First-principles data

[r²SCAN+rVV10] Ti/C co-substituted wurtzite AlN (2.08% of cation sites Ti, 2.08% of anion sites C), stress-free, one quasi-random Al47TiCN47 cell: volumetric mass density = 3.294 g/cm^3, effective frequency of polar phonons polarized perpendicular to c = 677 cm^-1, effective polar phonon frequency along c = 617 cm^-1